Calculated properties

ωB97M-V/SMD//B3LYP-D4 with no outer waters gives the aqueous conversion of [Mn(C3H4N2)2(H2O)4]²⁺ (octahedral, sextet, ligand bound by 2 ring N, protonated at ring N ×2) to [Mn(C3H4N2)2(H2O)5]²⁺ (pentagonal bipyramidal, sextet, ligand bound by 2 ring N, protonated at ring N ×2) (balanced by liquid water; ligand, in any protonation state: imidazole) (remark: not checked against measurements) a standard Gibbs free energy change at 25 °C of 20.9 kJ mol⁻¹.
r2SCAN+rVV10//rev-vdW-DF2 gives SiH3CH3* dissociation into SiH2CH3* and H* on the Si-terminated (112) surface of tetragonal MoSi2 with 8.1 preadsorbed Cl atoms per nm² (supercell area of 1.24 nm²) (remark: the same calculation in rev-vdW-DF2 missed its lab check on clean surfaces' barriers; the layer has a lower arrangement that the search missed; the surface itself rearranges; the layer rearranges into a higher form than its reference, and a lower one may exist; may include a further rebuilding of the surface; it binds differently on the clean surface) a transition-state destabilization relative to the clean surface, both energies referenced to the gas (positive = less stable) of 1.22 eV.
DFT (r2SCAN) gives vacancy-mediated scandium diffusion in W2C in No. 162 (on the W sublattice, in a pair with one W vacancy) a scandium Bader net charge in the minimum-energy state of 1.55 e, a local magnetic moment on Sc in the most stable configuration of 0 Bohr magnetons, a ground-state relaxation volume of -0.6 Å^3 and a shortest Sc–C interatomic distance in the most stable configuration of 2.17 Å.
r2SCAN+rVV10//rev-vdW-DF2 gives atomic I adsorbed on Si-terminated C54-TiSi2(111) precovered with 1.7 C6H6 per nm² (supercell area of 1.82 nm²) (remark: the same calculation in rev-vdW-DF2 missed its lab check on clean surfaces; the clean surface's cell may differ in width) a ΔE_ads relative to the clean surface (positive = weaker adsorption) of -0.09 eV.
DFT (r2SCAN) gives a Ga atom (with a share of the trapped electrons; neighbours O at 1.86, 1.93 and 1.93 Å; nearest metal Ga at 2.45 Å; 2.62 Å from the defect) at interstitial H (charge -1; as a hydroxyl; nearest metals Zn at 2.5 Å, In at 2.6 Å, In at 2.6 Å, Ga at 2.6 Å and In at 2.9 Å) in amorphous mixed oxide of indium, gallium and zinc in the atomic proportions 3:1:1 (remark: a learned potential made the glass; metals trap two of the electrons, and in HSE06 such forms are almost never as stable as charge +1; includes a lasting rearrangement of the glass) a number of s electrons gained within the atom's sphere on introducing the defect of 0.11.
r2SCAN ΔSCF on r2SCAN+rVV10 geometries gives a Ru atom (in C9H9O3Ru; bonded to 7 C, and to Pt of the surface) of the adsorbed product of the step Ru(dmbd)(CO)3 → C9H9O3Ru* + H* (Ru(dmbd)(CO)3 dissociates at a C-H bond of one of the diene's methyls; dmbd = 2,3-dimethylbutadiene) on (111) surface of platinum with 25% of its fcc hollows occupied by oxygen in a 2×2 superstructure (at a coverage of 0.94/nm²) (remark: its lab check passed, but had no case like this; the program warned about the relaxation's electronic state; its calibration, in a metal, may not carry over; the product may have lower forms; less sure for a transition metal in a compound) a binding energy of the Ru 3d5/2 photoemission line (zero at the Fermi level, calibrated using one measured line) of 280.51 eV.
G0W0@ωB97X-D3(BJ)//ωB97X-D3(BJ) predicts that gaseous HfOCl (name: chlorooxohafnium) (remark: not checked against measurements) has an EB of occupied level 7 (numbered from the HOMO, degenerate levels grouped) of 13.1 eV, an EB of occupied level 8 (numbered from the HOMO, degenerate levels grouped) of 24.4 eV and an EB of occupied level 9 (numbered from the HOMO, degenerate levels grouped) of 26.5 eV.
harmonic transition-state theory on RPBE//rev-vdW-DF2 predicts that the reaction Ni(CH2CHCH2)(Cp)* → Ni(cyclo[CCHCHCHCH])(CH2CHCH2)* + H* on Ni-terminated δ-Ni2Si(100) (axes b < a < c) precovered with 4.8 I per nm² (supercell area of 1.05 nm²) (remark: the layer rearranges into a higher form than its reference, and a lower one may exist; may be too fast, as any rise to the separated fragments isn't counted) has a log10(reaction probability per collision from the gas) at 300 °C, site blocking by the layer ignored of -36.1.
r2SCAN+rVV10 gives the reaction O-Zr(C5H5)(NMe2)2* + OH → O-Zr(C5H5)(NMe2)(NMeCH2)* + H2O (hydrogen abstraction by a radical; following O-H* + ZrCp(NMe2)3 → O-Zr(C5H5)(NMe2)2* + HNMe2; the grafted Zr is bonded to one O of the surface) on (101) surface of α-cristobalite SiO2 with 4.9 Q³ silanols per nm² (cell area 1.63 nm²) (remark: not checked against measurements) an energy of reaction ΔEr (reactants and products both separated) of -1.28 eV.
hybrid DFT (HSE06) predicts that the vacancy–boron complex (Vac_O–B_Mg) in MgO in No. 225 (charge +2, spin 1/2, about Cs symmetry, nucleus: B with 3 O at 1.40 Å and 3 Mg at 2.44 to 2.45 Å, part of the defect, 4.87 Å from the atom with the most spin) has an e²qQ/h for ¹¹B of 3.50 MHz, an asymmetry of the EFG tensor of 0.04, a Voronoi spin population of the atom of 0.020 electrons and a site-projected net spin of p character (PAW sphere) of -0.001 electrons.
rev-vdW-DF2 predicts that an ordered monolayer of the thiol C11H25NS (R-SH → RS* + ½ H2, R = 11-aminoundecyl) on clean Mo(110) single-crystal surface (coverage 4.77 molecules nm⁻², 1 per surface cell) (remark: this kind of calculation missed its lab check) has a SAM thickness (uncoated surface's top atom to molecules' top atom, H atoms excluded) of 14.6 Å.
r2SCAN+rVV10 on rev-vdW-DF2 geometries gives an ordered monolayer of the alkene C8H7F9 (Ge-H* + R-CH=CH2 → Ge-CH2CH2R*, R = 1H,1H,2H,2H-perfluorohexyl) on Ge(100)-(2×1), with one H on each dimer atom (3.13 molecules per nm², 2 per cell) (remark: not checked against measurements) an energy of reaction per attached molecule starting from the unfunctionalised substrate and the gas (negative if downhill) of -1.95 eV.
HSE06 ΔSCF on r2SCAN+rVV10 geometries gives a surface Hf atom (bonded to 6 O, and to C of the adsorbate; 1.2 Å below the adsorbate-free surface's top heavy atom) beside intact adsorbed CO on bare monoclinic HfO2(001) (coverage 0.95 per nm²) (remark: its lab check passed, but had no case like this; the surface is metastable, as it has a lower form; a bond of the surface opens; less sure for a transition metal in a compound) a binding energy offset of the hafnium 4f7/2 photoemission peak from the substrate's own peak of -0.26 eV.
hybrid DFT (HSE06) predicts that the vacancy–tin complex (Vac_In–Sn_Ga) in InGaZnO4 in No. 10 (cation-ordered model, 6-fold O-coordinated In site, mean neighbour distance 2.19 Å, spin moment 2 μB at charge +2 and 1 μB at charge +1) (remark: the same atoms are lower as another defect; from an extrapolated curve; such barriers missed their lab check, and real ones can be far lower) has a ΔEb for electron capture, q = +2 (classical, from potential energy curves along the configuration coordinate) of 0.30 eV, an electron capture barrier from Marcus theory (initial charge state +2) of 0.38 eV, a classical barrier for hole capture at charge state +1 (configuration-coordinate diagram) of 0.05 eV and a Marcus barrier for valence-band hole capture by the +1 charge state of 0.06 eV.
PBEsol on HSE06 geometries predicts that the titanium–chlorine complex (Ti_Si–Cl_C) in 4H-SiC in No. 186 (4H polytype, charge -1, spin 1, on the quasi-cubic site of C and the quasi-cubic site of Si, about Cs symmetry, nucleus: C with 4 Si at 1.87 to 1.89 Å, 4.04 Å from the atom with the most spin, mean of 2 alike) has an A_iso(¹³C) of 11.7 MHz, a dipolar ¹³C hyperfine coupling constant T (A∥ = a_iso + 2T) of 0.45 MHz and a Voronoi spin population of the atom of 0.013 electrons.
HSE06 on r2SCAN geometries predicts that an O atom (of a hydroxyl; neighbours Ga at 1.88 Å (which has 3 O), Ga at 1.90 Å (4 O); H at 1.013 Å; 1.01 Å from the defect) at an O vacancy holding two H (charge +2; as one H on metal and a hydroxyl; the missing O was bonded to 1 In and 2 Ga; nearest metals Ga at 1.8 Å, Ga at 1.9 Å, In at 2.5 Å, Ga at 3.2 Å and Ga at 3.6 Å) in amorphous oxide of In and Ga in the atomic ratio 1:5 (remark: such values missed their lab check; a learned potential made the glass) has a C_Q(¹⁷O) of 6.55 MHz and an asymmetry ηQ of the quadrupole coupling tensor of 0.29.